{"formula": "α-OSn", "case": "O(1s) photoemission peak", "xc": "HSE06", "Fermi-level-referenced binding energy (BE) [eV]": 529.33}
{"formula": "antiperovskite OSnSr₃", "sg": "Pm3̄m", "case": "O(1s) photoemission peak", "xc": "HSE06", "Fermi-level-referenced binding energy (BE) [eV]": 529.30}
{"formula": "cubic ordered InSb₀.₂₅As₀.₇₅", "sg": "P4̄3m", "case": "As(3d5/2) photoemission peak", "xc": "HSE06", "Fermi-level-referenced binding energy (BE) [eV]": 39.95}
{"formula": "hexagonal OZr", "sg": "P6̄2m", "case": "O(1s) photoemission peak", "xc": "HSE06", "Fermi-level-referenced binding energy (BE) [eV]": 531.11}